Calculated properties

MnO2 (P-31m) by DFT-r2SCAN => density 5.38 g/cm³, cohesive energy 4.91 eV/atom; vs expt.: MnO2 (phase not stated): density = 5.08 g/cm³, cohesive energy = 1299.1 kJ/mol (298 K)
Co8Ni12Cu3B6 (Fm-3m) by DFT-PBEsol => formation energy -0.17 eV/atom
PdAg2Cl6 (#162), gap: own, wavelength: 1100, thickness: 500 by DFT-r2SCAN => birefringence at 1100 nm 1.098
NbVO2F4 (P1) by r2SCAN+rVV10 => calculated band gap 0.56 eV
SnNi2Hf2 (#40) by DFT-r2SCAN => net magnetic moment 0.00 μB/atom
MnBaP2 (#11) by DFT-r2SCAN => volume 23.4 Å³/atom
VBa2Si2O7I (#100) by r2SCAN+U => calculated least direct gap 2.10 eV
Cs2SiF6 (Fm-3m) by DFT-HSE06 => calculated least direct gap 9.07 eV, density 3.69 g/cm³, energy above competing phases -78 meV/atom